Simulation summary

Compound & Space group & Case & Functional & Remark & Result \\
\hline
amorphous ternary oxide containing gallium and zinc in a mole ratio of 1 to 1 & - & Zn atom (neighbours O at 1.95, 2.00, 2.06 and 2.23 Å; nearest metal Zn at 2.73 Å; 1.96 Å from the defect) at an O vacancy (charge +1; the missing O was bonded to 1 Ga and 2 Zn; nearest metals Zn at 1.6 Å, Zn at 2.0 Å, Ga at 2.8 Å, Ga at 3.2 Å and Ga at 3.4 Å) & r²SCAN & not checked against measurements; a learned potential made the glass; the isotropic part lacks core polarization; this form is never the stable one in HSE06 & a$_{iso}$(⁶⁷Zn) 113 MHz; ⁶⁷Zn hyperfine coupling A$_{xx}$ (smallest-magnitude principal value) 105 MHz; ⁶⁷Zn hyperfine coupling A$_{yy}$ (intermediate-magnitude principal value) 106 MHz; largest-magnitude principal component of the zinc-67 hyperfine interaction 127 MHz \\
clean Ru(0001) surface & - & bis(ethylcyclopentadienyl)ruthenium adsorbed on a full inhibitor layer of butanal (bound by butanal → C4H7O* + ½ H2; 3.8 per nm²), less one molecule per cell,, 1.57 nm² cell & transition-state theory on rev-vdW-DF2//r2SCAN+rVV10 & not checked against measurements; the inhibitors move aside, over an unknown barrier; with estimated vibrations & Arrhenius E$_a$ for molecular desorption at 250 °C 0.70 eV; log10 of the rate constant for non-dissociative desorption in s⁻¹ at 150 °C 9.8; log10 of the rate constant for non-dissociative desorption in s⁻¹ at 250 °C 11.5; log10 of the rate constant for non-dissociative desorption in s⁻¹ at 350 °C 12.5 \\
a-SiO$_2$ with 4.1 surface OH sites per nm² & - & gain peak (mostly the antisymmetric deformation of CH3 bonded to N; the higher in wavenumber of 2 such) in the infrared difference spectrum (after less before, reacting groups only, field normal to the surface, 20 cm-1 line width) of the step O-H* + SiMe2(NMe2)2 → O-SiMe(NMe2)2* + CH4, 1.5 nm² cell & r2SCAN+rVV10 & such values missed their lab check in r2SCAN+rVV10; one small patch, and a learned potential made the glass; the product may have lower forms & ν̃_harm 1499 1/cm \\
rutile GeO2 & P42/mnm & interstitial P & r2SCAN with HSE06 band edges & a lower state may be missing; an unsure finite-size correction; the host's gap may be too narrow & (5+/3+) level relative to the valence band maximum 1.98 eV; (5+/3+) level's depth below the conduction band minimum 1.78 eV \\
bare α-Al2O3(0001) & - & etch step CCl4(g) → CCl3 (near the surface, with no covalent bond to it) + Cl (on 1 Al), where the CCl3 is held as a cation (CCl4 breaking its C-Cl bond), 1.37 nm² cell & rev-vdW-DF2//r2SCAN+rVV10 & not checked against measurements; the product is barely a minimum & reverse barrier 0.00 eV \\
In$_2$O$_3$ in the amorphous phase & - & O atom (bonded to 3 In; 2.31 Å from the defect) at interstitial H (charge -1; as H on metal; nearest metals In at 1.8 Å, In at 1.9 Å, In at 2.8 Å, In at 2.9 Å and In at 3.5 Å) & r²SCAN & not checked against measurements; a learned potential made the glass; usually not the lowest form at this charge; without the cell's charged background, about 0.2 eV higher per unit of positive charge; with the core hole its sign may differ & O 1s XPS binding energy shift (initial-state approximation) referenced to the mean of all O sites in the defect-free film -0.04 eV; initial-state O 1s core-level shift (CLS) from the same atom's binding energy in the pristine structure -0.17 eV \\
bare (100) face of TiN & - & reaction [CH3O]* + Ru(PhEt)(Et-chd) → [CH3O]Ru(PhEt)* + Et-chd (Ru(PhEt)(Et-chd) = (1-ethyl-1,4-cyclohexadiene)(ethylbenzene)ruthenium) at a full inhibitor layer of trimethoxy(propyl)silane (bound by Si(nPr)(OMe)3 → SiC5H13O2* + CH3O*; 1.7 per nm²), less one molecule per cell,, 1.78 nm² cell & optB88-vdW//r2SCAN+rVV10 & not checked against measurements; a spectator ligand has slipped on or left its metal; from a constrained structure, not a true saddle & transition-state level, with the zero of energy at the separated reactants 1.52 eV; reaction barrier from the adsorbed state 2.86 eV \\
monoclinic P21/c Hf$_{0.5}$Zr$_{0.5}$O$_2$ with 6.25% cation-site Sc doping and 1.56% of O sites vacant for charge compensation & - & clamped to the polar phase's (111) plane at +1% biaxial strain, in its own lowest orientation, one quasi-random Hf15Zr15Sc2O63 cell & LDA & not checked against measurements & shortest edge length of the pseudo-cubic unit cell 4.886 Å; middle pseudocubic lattice parameter 5.032 Å; longest edge of the pseudocubic cell 5.248 Å \\
β1-Mg$_3$In & - & r2SCAN structure & r2SCAN + Boltzmann transport with a constant mean free path & this method missed its lab check; the bands' parts of the mean Hall coefficient nearly cancel, so unequal scattering could change even its sign & low-field Hall coefficient R$_0$ for H ∥ a at T = 295 K 1.46 ×10⁻¹⁰ m³/C; low-field ordinary Hall coeff. (295 K, B ∥ c, n-type negative) -2.05 ×10⁻¹⁰ m³/C; low-field ordinary Hall constant at 295 K, averaged over field directions (positive if hole-like) 0.287 ×10⁻¹⁰ m³/C \\
gaseous Nb & - & name: niobium atom & ωB97M-V//ωB97X-D3(BJ) & not checked against measurements; an atom's spin-orbit lowering may be too small & adiabatic electron affinity (EA_a) 0.70 eV \\
a-HfO$_2$ slab with 6.7 surface OH per nm² & - & bis(ethylcyclopentadienyl)ruthenium adsorbed on a full inhibitor layer of acetylacetone (enol) (bound by Hacac + OH* → C5H7O2* + H2O; 3.3 per nm²), 1.19 nm² cell, gas at 10 Pa & transition-state theory on r2SCAN+rVV10 & not checked against measurements; crowded by its periodic images; one patch of a glass that a learned potential made; with estimated vibrations & common logarithm of the fraction of sites occupied by the intact molecule at equilibrium at 250 °C, disregarding reactions -7.3 \\
an isolated pair of neutral Sr and La atoms & - & lowest electronic state found & scalar-relativistic r2SCAN & - & energy separation of the two lowest-lying electronic configurations found at an internuclear distance of 1.2 Å 0.03 eV; energy separation of the two lowest-lying electronic configurations found at an internuclear distance of 1.3 Å 0.26 eV; energy separation of the two lowest-lying electronic configurations found at an internuclear distance of 1.4 Å 0.49 eV; energy separation of the two lowest-lying electronic configurations found at an internuclear distance of 1.5 Å 0.21 eV; energy separation of the two lowest-lying electronic configurations found at an internuclear distance of 1.6 Å 0.03 eV; energy separation of the two lowest-lying electronic configurations found at an internuclear distance of 1.8 Å 0.40 eV \\
beta-Si$_3$N$_4$ & - & Fe interstitial (Fe$_\text{i}$), net spin 3 μB at charge -1 and 2 μB at charge -2, in a metastable form at charge -2 & DD-r2SCAN & - & total mass-weighted distortion ΔQ (-1/-2) 1.78 amu^½ Å; peak atomic displacement for the -1/-2 charge-state pair 0.24 Å \\
gaseous HfEt(NMe2)2 & - & name: bis(dimethylamido)(ethyl)hafnium & PBE0-D3(BJ)//ωB97X-D3(BJ) & not checked against measurements; more diffuse functions might bind the anion more & adiabatic electron affinity (EA_a) 0.16 eV; first VDE of the corresponding monoanion 0.17 eV \\
cubic triniobium aluminide & Pm-3n, no. 223 & substitutional chlorine impurity at the aluminum site & RPBE + defect scattering theory & not checked against measurements; the lattice has imaginary phonons in one or more functionals; may not be converged with the cell's size; may depend on the cell's size & residual resistivity per atomic percent in the dilute limit 52.0 μΩ cm per at.% \\
amorphous 3:2:1 indium-gallium-zinc oxide & - & In atom (neighbours O at 2.09, 2.13, 2.15, 2.18 and 2.19 Å; nearest metal In at 3.24 Å; 2.34 Å from the defect) at an O vacancy (charge +1; the missing O was bonded to 3 In; nearest metals In at 2.1 Å, In at 2.2 Å, In at 2.3 Å, Ga at 3.0 Å and Ga at 3.4 Å) & HSE06 on r2SCAN geometries & not checked against measurements; a learned potential made the glass; it may ionize in a larger cell; this method's Ga and In couplings were 30 to 70% too small in two measured radicals; the isotropic part lacks core polarization; this form is never the stable one in HSE06 & isotropic part of the ¹¹⁵In hyperfine tensor 180 MHz; ¹¹⁵In hyperfine coupling tensor principal component (smallest in magnitude) 169 MHz; intermediate-magnitude principal value of the ¹¹⁵In hyperfine tensor 172 MHz; A$_{max}$(¹¹⁵In) (hyperfine principal value of largest magnitude) 199 MHz \\
MgCl$_2$(10-14) surface & - & reaction Mg* + NMe3(g) → Mg(NMe3)* at a top Mg atom (originally bonded to 5 Cl), 1.56 nm² cell & r2SCAN+rVV10 & not checked against measurements & reaction energy of ligand uptake -1.13 eV \\
NH2 adsorbed on bare CoSi2(111), ending in a Si-Co-Si trilayer & - & coverage 0.91 per nm², intact & r2SCAN+rVV10 & - & surface preparation energy (distortion to the adsorption geometry) 0.20 eV; adsorbate deformation energy 0.05 eV; interaction energy of adsorbate and substrate frozen in their adsorbed geometries -3.92 eV; nonlocal dispersion contribution to the adsorption energy -0.14 eV; ΔZPE of adsorption 0.22 eV; highest normal-mode wavenumber of the adsorbate in the harmonic approximation 3563 1/cm \\
S on the Si site at the (101) twin boundary in C54 TiSi$_2$ & - & one solute atom per 0.80 nm², with a the shortest axis and c the longest & r²SCAN & not checked against measurements; the host has moments that may be an artifact & Δ(2γ_int) per solute atom in the Rice-Wang model, solute at its most stable site on either fracture surface (negative = embrittling) -2.27 eV; change in ideal work of separation per area, solute in its most stable free-surface site on either side -0.45 J/m^2; free surface segregation energy E$_{seg}$ (bulk TiSi$_2$ substitutional reference, solute in its lowest-energy site on either fracture surface, exothermic negative) -2.10 eV \\
Laves phase KBi$_2$ & - & r2SCAN structure & r2SCAN + SOC + Boltzmann transport with a constant mean free path & the same calculation in r2SCAN missed its lab check; without dispersion, so weakly bound layers or chains may lie too far apart & ordinary Hall coefficient R$_0$ in the weak-field limit at 295 K (negative for electron-like carriers) -3.10 ×10⁻¹⁰ m³/C \\
the reaction Al(hfac)* → Al* + hfac* on Ir(111) & - & hfac: hexafluoroacetylacetonate & RPBE//rev-vdW-DF2 & - & activation energy from the adsorbed reactant 1.80 eV \\
scission of surface-bound RhH(PF$_3$)$_4$ into surface-bound RhH(PF$_3$)$_3$ and PF$_3$ on Rh(111) & - & - & harmonic transition-state theory on rev-vdW-DF2 & this method missed its lab check on barriers; no saddle was found on the path & log10 k$_b$ (s⁻¹ per site, unit coverages) at 300 °C -10.0; log10 of the reactive sticking coefficient at 300 °C 0.0 \\
amorphous InGaZnO4 of low density (4.75 g/cm³) & - & Ga atom (bonded to 5 O at 1.90 to 1.99 Å), defect-free, quenched sample 5 & r²SCAN & such values missed their lab check; a learned potential made the glass & ⁷¹Ga quadrupole coupling C_Q (eQV_zz/h) 11.4 MHz; EFG asymmetry parameter η 0.62 \\
the gas-phase dissociative electron attachment e⁻ + IrF2Cl → IrFCl⁻ + F & - & - & r2SCAN-D4//ωB97X-D3(BJ) & not checked against measurements & reaction threshold energy from thermochemistry at 0 K 0.87 eV \\
electron-impact dissociative attachment of BH$_2$(PH$_3$) gas forming BH(PH$_3$) and H⁻ & - & - & B2GP-PLYP-D3(BJ)//ωB97X-D3(BJ) & not checked against measurements & reaction threshold energy from thermochemistry at 0 K 3.65 eV \\
gaseous WO2H2⁺ & - & doublet, cation of: dihydridodioxotungsten & ωB97X-D3(BJ) & - & maximum Hirshfeld N$_α$ − N$_β$ on one O atom 0.86; Hirshfeld N$_α$ − N$_β$ for each H atom 0.00 \\
Al$_2$Ti & Cmmm & vacancy on the Al sublattice (VAl), the 2b Al site, with the a axis shorter than b & r²SCAN & - & Ω$_{rel}$ (supercell size: 216 sites) -3.5 Å^3; vacancy-to-nearest-Al distance 2.72 Å \\
NiAl & Pm-3m & Al-site Re (ReAl) & r²SCAN & not checked against measurements; it's magnetic in only some functionals & formation energy relative to the most stable Re site in the extreme Ni-rich limit, where a native defect has zero formation energy 0.01 eV; formation energy relative to the most stable Re site in the extreme Al-rich limit, where a native defect has zero formation energy 2.06 eV; formation energy relative to the most stable Re site, at the midpoint of the chemical potential range 1.03 eV \\
LiF(100) surface & - & reaction Li* + F* + NH3(g) → Li vacancy + LiF(NH3)(g) at a top Li atom (originally bonded to 5 F), 1.18 nm² cell & ωB97M-V//r2SCAN+rVV10 & not checked against measurements & total reaction energy per atom removed 3.20 eV \\
SiH$_2$CH$_2$CHCH$_2$ adsorbate on NiSi$_2$(111), Si-terminated & - & - & r2SCAN+rVV10//rev-vdW-DF2 & the same calculation in rev-vdW-DF2 missed its lab check & formation energy relative to CH$_4$(g), SiH$_4$(g) and H$_2$(g) 1.74 eV \\
gaseous TeS⁺ & - & doublet, cation of: tellurium monosulfide & ωB97X-D3(BJ) & - & net Hirshfeld charge on the Te atom 0.76 e; net Hirshfeld charge on the S atom 0.24 e; Hirshfeld spin population on the Te atom 0.61; Hirshfeld spin population on the S atom 0.39 \\
gas-phase dissociative ionization e⁻ + ZnMe(NMe2) → ZnMe⁺ + NMe2 + 2 e⁻ & - & - & ωB97M-V//ωB97X-D3(BJ) & not checked against measurements & reaction threshold energy from thermochemistry at 0 K 10.20 eV \\